Crystal  Symmetry  Theory  Result
AuIn8Bi2  C2/m, #12  r2SCAN meta-GGA  Bader volume averaged over Au sites 26.4 Å3; Bader volume averaged over In sites 26.7 Å3; Bader volume averaged over Bi sites 37.8 Å3
Ti4Ni3Pd  R-3m, #166  r2SCAN meta-GGA  ω_p 3.42 eV; √⟨v_F²⟩ 2.42 ×10⁵ m/s; ρ·λ 11.7 ×10⁻¹⁶ Ω m²; minimum plasma frequency 3.41 eV; largest principal value of ω_p 3.44 eV; ρ_0λ along the best axis 11.6 ×10⁻¹⁶ Ω m²
K2VF5  Immm, #71  r2SCAN+U  energy above the ground-state hull 5 meV atom⁻¹; ρ 2.82 g/cm^3
Li3Co4O8  R-3m  r2SCAN+U  formation energy from the elements -1.54 eV/atom
Li6WAs4  P6_3mc, #186  r2SCAN meta-GGA  formation energy from the elements -0.64 eV/atom
UB2C  R-3m, #166  r2SCAN meta-GGA  unscreened free-electron (Drude) plasma energy 1.83 eV; minimum unscreened plasma energy over polarizations 1.76 eV; energy of the lowest plasmon mode 18.37 eV; α_s (opaque sample) 50 %; luminous transmittance T_lum for a 10 nm thin film 31 %; hyperbolic bandwidth 0.00 eV
CsClO2  Cmcm, #63  r2SCAN meta-GGA  second-order elastic constant C11 31.0 GPa; second-order elastic constant C12 13.3 GPa; second-order elastic constant C13 20.1 GPa; second-order elastic constant C22 19.5 GPa; second-order elastic constant C23 8.4 GPa; second-order elastic constant C33 32.4 GPa
Ba5SrIn6  Immm  r2SCAN meta-GGA  second-order elastic constant C44 22.2 GPa; second-order elastic constant C55 10.2 GPa; second-order elastic constant C66 18.5 GPa
Ca3Ce2PuP6  C2/m, #12  r2SCAN meta-GGA  hole effective mass along the b axis 1.4 m_e; hole effective mass along a direction 15° from [10−1] 1.5 m_e; hole effective mass along a direction 15° from [101] 2.0 m_e
Au3Zn13  Amm2, #38  r2SCAN meta-GGA  per-atom electron population of the occupied Au(5d) states 9.8; occupied Au 5d band centre relative to E_F -5.46 eV; per-atom electron population of the occupied Zn(3d) states 10; occupied Zn 3d band centre relative to E_F -7.98 eV
La3Au2Zn3  Cmcm  r2SCAN meta-GGA  DOS(E_F) (with SOC) 0.79 per eV per atom
Sr4CaMn2O6S2  P-4m2, #115  r2SCAN meta-GGA  minimum manganese–oxygen bond distance d_min 1.95 angstrom; minimum strontium–oxygen bond distance d_min 2.45 angstrom; minimum calcium–sulfur bond distance d_min 2.70 angstrom